Computed values

1. amorphous ternary oxide containing gallium and zinc in a mole ratio of 1 to 2, O atom (of a hydroxyl; neighbours Zn at 2.00 Å (which has 4 O), Zn at 2.06 Å (4 O), Ga at 2.12 Å (3 O); H at 0.996 Å; 1.0 Å from the defect) at interstitial H (charge -1; as a hydroxyl; nearest metals Zn at 2.5 Å, Ga at 2.5 Å, Zn at 2.6 Å, Ga at 2.7 Å and Zn at 2.8 Å): LAK on r2SCAN geometries (remark: such values missed their lab check; a learned potential made the glass; it may ionize in a larger cell; metals trap two of the electrons, and in HSE06 such forms are almost never as stable as charge +1) quadrupole coupling C_Q of ¹⁷O -4.19 MHz, field-gradient asymmetry η 0.31
2. amorphous In-Ga oxide (In:Ga = 1:5), O atom (bonded to 1 In and 2 Ga; 2.96 Å from the defect) at interstitial H (charge -1; as H on metal; nearest metals Ga at 1.5 Å, Ga at 2.3 Å, Ga at 2.9 Å, Ga at 3.3 Å and In at 3.4 Å): LAK on r2SCAN geometries (remark: such values missed their lab check; a learned potential made the glass; usually not the lowest form at this charge) quadrupole coupling C_Q of ¹⁷O 5.87 MHz
3. amorphous ternary oxide containing indium and gallium in a mole ratio of 2 to 1, O atom (bonded to 2 In and 1 Ga; 3.49 Å from the defect) at an O vacancy holding one H (charge -1; as H on metal; the missing O was bonded to 2 In and 1 Ga; nearest metals Ga at 1.9 Å, In at 2.2 Å, In at 2.3 Å, In at 3.0 Å and In at 3.6 Å): DFT (r2SCAN) (remark: such values missed their lab check; a learned potential made the glass; it may ionize in a larger cell; metals trap two of the electrons, and in HSE06 such forms are almost never as stable as charge +1; includes a lasting rearrangement of the glass) quadrupole coupling C_Q of ¹⁷O 4.71 MHz, field-gradient asymmetry η 0.63
4. amorphous ternary oxide containing gallium and zinc in a mole ratio of 2 to 1, O atom (bonded to 2 Ga and 1 Zn; to 3 Ga and 1 Zn without the defect; 2.59 Å from the defect) at an O vacancy holding two H (charge +2; as one H on metal and a hydroxyl; the missing O was bonded to 2 Ga and 1 Zn; nearest metals Ga at 1.7 Å, Zn at 2.0 Å, Ga at 2.5 Å, Zn at 2.9 Å and Ga at 3.1 Å): HSE06 on r2SCAN geometries (remark: such values missed their lab check; a learned potential made the glass; includes a lasting rearrangement of the glass) quadrupole coupling C_Q of ¹⁷O 5.45 MHz
5. amorphous 3:2:1 indium-gallium-zinc oxide, O atom (bonded to 2 Ga and 2 Zn; 3.21 Å from the defect) at an O vacancy (charge 0; the missing O was bonded to 3 In and 1 Zn; nearest metals In at 1.9 Å, Zn at 1.9 Å, In at 2.1 Å, In at 3.2 Å and Zn at 3.5 Å): HSE06 on r2SCAN geometries (remark: such values missed their lab check; a learned potential made the glass; it may ionize in a larger cell) quadrupole coupling C_Q of ¹⁷O 3.15 MHz
6. amorphous 2:1:3 indium-gallium-zinc oxide, O atom (bonded to 1 In and 3 Zn; to 2 In and 2 Zn without the defect; 3.02 Å from the defect) at an O vacancy (charge +2; the missing O was bonded to 1 Ga and 3 Zn; nearest metals Zn at 2.3 Å, Zn at 2.4 Å, Zn at 2.6 Å, Ga at 3.0 Å and Zn at 3.4 Å): DFT (r2SCAN) (remark: such values missed their lab check; a learned potential made the glass) quadrupole coupling C_Q of ¹⁷O 2.23 MHz, field-gradient asymmetry η 0.11
7. amorphous In-Ga oxide (In:Ga = 3:1), O atom (bonded to 3 In and 1 Ga; 2.56 Å from the defect) at interstitial H (charge -1; as H on metal; nearest metals In at 1.8 Å, In at 1.9 Å, In at 2.9 Å, In at 3.2 Å and In at 3.3 Å): HSE06 on r2SCAN geometries (remark: such values missed their lab check; a learned potential made the glass; usually not the lowest form at this charge) quadrupole coupling C_Q of ¹⁷O 2.89 MHz
8. amorphous ternary oxide containing gallium and zinc in a mole ratio of 1 to 1, O atom (neighbours Ga at 1.88 Å (which has 4 O), Ga at 1.89 Å (4 O), Zn at 1.99 Å (4 O); 2.38 Å from the defect) at an O vacancy holding one H (charge +1; as H on metal; the missing O was bonded to 2 Ga and 2 Zn; nearest metals Ga at 1.8 Å, Ga at 2.1 Å, Zn at 2.4 Å, Zn at 2.4 Å and Zn at 3.5 Å): HSE06 on r2SCAN geometries (remark: such values missed their lab check; a learned potential made the glass) quadrupole coupling C_Q of ¹⁷O 6.35 MHz, field-gradient asymmetry η 0.22
9. amorphous ternary oxide containing indium and gallium in a mole ratio of 1 to 2, O atom (bonded to 2 In and 1 Ga at 1.79 to 2.17 Å) (the lower in coupling of 2 such), defect-free, quenched sample 3: HSE06 on r2SCAN geometries (remark: such values missed their lab check; a learned potential made the glass) quadrupole coupling C_Q of ¹⁷O -3.79 MHz
10. amorphous 2:1:2 indium-gallium-zinc oxide, O atom (bonded to 4 Zn; 3.77 Å from the defect) at interstitial H (charge -1; as H on metal; nearest metals Zn at 1.6 Å, In at 1.9 Å, Ga at 3.4 Å, Zn at 3.5 Å and Zn at 3.5 Å): DFT (r2SCAN) (remark: such values missed their lab check; a learned potential made the glass; usually not the lowest form at this charge) quadrupole coupling C_Q of ¹⁷O 1.14 MHz, field-gradient asymmetry η 0.81
11. amorphous 4:1:1 indium-gallium-zinc oxide, O atom (bonded to 1 In, 1 Ga and 1 Zn at 1.86 to 2.07 Å), defect-free, quenched sample 7: HSE06 on r2SCAN geometries (remark: such values missed their lab check; a learned potential made the glass) quadrupole coupling C_Q of ¹⁷O 5.10 MHz
12. amorphous In-Ga-Zn oxide (In:Ga:Zn = 3:1:1), O atom (bonded to 1 In, 1 Ga and 1 Zn at 1.82 to 2.09 Å) (the higher in coupling of 2 such), defect-free, quenched sample 8: HSE06 on r2SCAN geometries (remark: such values missed their lab check; a learned potential made the glass) quadrupole coupling C_Q of ¹⁷O 4.94 MHz
13. In2O3 in the amorphous phase, O atom (bonded to 3 In; 3.67 Å from the defect) at an O vacancy with one H 2.5 Å away (charge -1; as H on metal; the missing O was bonded to 3 In; the metals nearest to the vacant site are In at 1.7 Å, In at 2.0 Å, In at 2.5 Å, In at 3.3 Å and In at 4.0 Å): LAK on r2SCAN geometries (remark: such values missed their lab check; a learned potential made the glass; it may ionize in a larger cell; metals trap two of the electrons, and in HSE06 such forms are almost never as stable as charge +1) quadrupole coupling C_Q of ¹⁷O 3.31 MHz
14. amorphous 1:3:2 indium-gallium-zinc oxide, O atom (bonded to 1 In, 1 Ga and 1 Zn; 3.07 Å from the defect) at interstitial H (charge +1; as a hydroxyl; nearest metals Zn at 2.5 Å, Zn at 2.5 Å, In at 2.6 Å, In at 2.7 Å and In at 2.8 Å): LAK on r2SCAN geometries (remark: such values missed their lab check; a learned potential made the glass) quadrupole coupling C_Q of ¹⁷O 3.74 MHz
15. amorphous 10:1:1 indium-gallium-zinc oxide, O atom (bonded to 3 In and 1 Ga; 3.76 Å from the defect) at an O vacancy holding two H (charge 0; as two H on metals; the missing O was bonded to 2 Ga and 1 Zn; nearest metals Ga at 1.6 Å, Ga at 2.1 Å, Zn at 2.1 Å, Ga at 3.2 Å and In at 3.5 Å): LAK on r2SCAN geometries (remark: such values missed their lab check; a learned potential made the glass; includes a lasting rearrangement of the glass; the sign means little, as η is near 1) quadrupole coupling C_Q of ¹⁷O 2.27 MHz
16. amorphous 5:1:6 indium-gallium-zinc oxide, O atom (bonded to 1 In and 2 Ga; 2.87 Å from the defect) at an O vacancy holding one H (charge +1; as H on metal; the missing O was bonded to 2 In and 2 Zn; nearest metals Zn at 2.0 Å, In at 2.1 Å, In at 2.1 Å, Ga at 3.7 Å and Ga at 3.7 Å): LAK on r2SCAN geometries (remark: such values missed their lab check; a learned potential made the glass; includes a lasting rearrangement of the glass) quadrupole coupling C_Q of ¹⁷O 4.03 MHz
17. amorphous In-Zn oxide (In:Zn = 1:2), O atom (bonded to 2 In and 2 Zn; 2.90 Å from the defect) at an O vacancy holding one H (charge -1; as H on metal; the missing O was bonded to 1 In and 3 Zn; nearest metals Zn at 1.9 Å, Zn at 2.1 Å, In at 2.3 Å, Zn at 2.4 Å and Zn at 2.8 Å): HSE06 on r2SCAN geometries (remark: such values missed their lab check; a learned potential made the glass; it may ionize in a larger cell; metals trap two of the electrons, and in HSE06 such forms are almost never as stable as charge +1) quadrupole coupling C_Q of ¹⁷O 2.48 MHz
18. amorphous ternary oxide containing indium and zinc in a mole ratio of 2 to 1, O atom (bonded to 1 In and 2 Zn; 3.26 Å from the defect) at interstitial H (charge +1; as a hydroxyl; nearest metals Zn at 2.4 Å, In at 2.6 Å, Zn at 2.8 Å, In at 2.9 Å and In at 2.9 Å): LAK on r2SCAN geometries (remark: such values missed their lab check; a learned potential made the glass) quadrupole coupling C_Q of ¹⁷O -1.80 MHz
19. amorphous Ga2O3, O atom (bonded to 3 Ga at 1.81 to 1.93 Å), defect-free, quenched sample 8: HSE06 on r2SCAN geometries (remark: such values missed their lab check; a learned potential made the glass) quadrupole coupling C_Q of ¹⁷O 5.37 MHz
20. amorphous InGaZnO4 (cooled at 270 K/ps), O atom (bonded to 2 In and 2 Zn; 3.50 Å from the defect) at an O vacancy with one H 4.6 Å away (charge +1; as H on metal; the missing O was bonded to 1 In and 3 Zn; the metals nearest to the vacant site are Zn at 1.9 Å, Zn at 2.3 Å, In at 2.6 Å, Zn at 2.9 Å and Ga at 3.2 Å): DFT (r2SCAN) (remark: such values missed their lab check; a learned potential made the glass; includes a lasting rearrangement of the glass) quadrupole coupling C_Q of ¹⁷O 4.85 MHz, field-gradient asymmetry η 0.72
21. amorphous ternary oxide containing gallium and zinc in a mole ratio of 5 to 1, O atom (bonded to 3 Ga; 2.77 Å from the defect) at interstitial H (charge -1; as a hydroxyl; nearest metals Ga at 2.5 Å, Ga at 2.5 Å, Ga at 2.5 Å, Zn at 2.6 Å and Ga at 3.2 Å): LAK on r2SCAN geometries (remark: such values missed their lab check; a learned potential made the glass; metals trap two of the electrons) quadrupole coupling C_Q of ¹⁷O 2.59 MHz
22. amorphous ternary oxide containing indium and zinc in a mole ratio of 1 to 5, O atom (bonded to 4 Zn; 3.55 Å from the defect) at an O vacancy with one H 2.7 Å away (charge -1; as H on metal; the missing O was bonded to 4 Zn; the metals nearest to the vacant site are Zn at 1.6 Å, Zn at 1.7 Å, Zn at 1.7 Å, Zn at 2.8 Å and Zn at 3.1 Å): LAK on r2SCAN geometries (remark: such values missed their lab check; a learned potential made the glass; metals trap two of the electrons, and in HSE06 such forms are almost never as stable as charge +1) quadrupole coupling C_Q of ¹⁷O 1.28 MHz
23. amorphous ternary oxide containing indium and zinc in a mole ratio of 1 to 1, O atom (bonded to 2 In and 1 Zn at 1.93 to 2.19 Å), defect-free, quenched sample 6: HSE06 on r2SCAN geometries (remark: such values missed their lab check; a learned potential made the glass) quadrupole coupling C_Q of ¹⁷O 5.31 MHz
24. amorphous ternary oxide containing indium and gallium in a mole ratio of 1 to 1, O atom (bonded to 2 In and 1 Ga; 2.60 Å from the defect) at interstitial H (charge -1; as H on metal; nearest metals Ga at 1.5 Å, In at 2.3 Å, Ga at 3.2 Å, In at 3.3 Å and Ga at 3.3 Å): DFT (r2SCAN) (remark: such values missed their lab check; a learned potential made the glass; usually not the lowest form at this charge) quadrupole coupling C_Q of ¹⁷O 5.90 MHz, field-gradient asymmetry η 0.49